Q: What does r2SCAN+rVV10 give for one He atom in Zr2Al2O7 with an amorphous structure (in the ring of 3 Al, 1 Zr and 4 O forming one cell's limiting constriction, whose centre lies 1.66 Å from the nearest atom of the undistorted network, shortest contact 1.97 Å for He···O) (remark: not checked against measurements; a learned potential made the glass)?
A: The permeation activation energy E_P (maximum along the most favorable pathway through the glass, measured from the free gas) is 1.95 eV, the diffusion barrier (highest point on the lowest-barrier path through the glass, relative to the lowest-energy site) is 1.79 eV and the ΔE_ZPE for the barrier to permeation is 0.10 eV.

Task: estimate the HSE06 on r2SCAN geometries result for Ru interstitial in a-Ta2O5 (charge state -1, E_F at midgap, averaged over the lowest-energy site of each cell) (remark: not checked against measurements; a learned potential made the glass; charge or spin leaves the guest in some cells).
Answer: solution energy relative to a free Ru atom -0.83 eV